Within r2SCAN+rVV10 on rev-vdW-DF2 geometries, an ordered monolayer of the thiol C8H18S (R-SH → RS* + H*, R = octyl, H* on a surface anion) on bare tetragonal SrTiO3(001), TiO2-ended (3.3 molecules per nm², 1 per cell) (remark: not checked against measurements) is found to have a per-molecule reaction energy ΔE<sub>r</sub> (from the uncoated surface and gaseous reactant, ΔE<sub>r</sub> < 0 favorable) of -1.74 eV.
Within BEEF-vdW on rev-vdW-DF2 geometries, an ordered monolayer of the thiol C11H22S (R-SH → RS* + ½ H2, R = undec-10-enyl) on clean Au(111) (4.58 molecules per nm², 1 per cell) (remark: not checked against measurements; without the metal adatoms that real thiolates bind; without the herringbone reconstruction) is found to have a per-molecule reaction energy ΔE<sub>r</sub> (from the uncoated surface and gaseous reactant, ΔE<sub>r</sub> < 0 favorable) of -0.75 eV.